Crystal & System & Method & Remark & Result \\
\hline
SiHCl2 adsorbed on Si-terminated C54-TiSi2(111) precovered with 1.7 C6H6 per nm² & 1.82 nm² cell & rev-vdW-DF2 & - & minimum adsorbate–surface Si–Ti distance 2.61 Å; shortest Si_ads–Si_surf distance 2.85 Å; intramolecular Cl–Si bond length of the adsorbed species 2.16 Å; intramolecular Si–H bond length of the adsorbed species 1.50 Å \\
SiH2(NHtBu)2 adsorbed on bare Ti(0001) & molecularly adsorbed at 0.64 per nm² & rev-vdW-DF2 & at best metastable, as a reacted form is lower in r2SCAN+rVV10 & shortest Si-Ti bond length between adsorbate and surface 2.52 Å \\
adsorbed cyclic CH(SiH3)CHCHCHCH on the Ti5Si3(0001) surface exposing both Si and Ti & - & rev-vdW-DF2 & the program warned about an electronic state; some starts fell apart, so it may be short-lived & minimum adsorbate–surface Si–Ti distance 2.56 Å; minimum adsorbate–surface H–Ti distance 1.84 Å; d_max(Si-H) within the adsorbate 1.65 Å; intramolecular Si–C bond length of the adsorbed species 1.94 Å; longest C–C bond in the adsorbed species 1.48 Å \\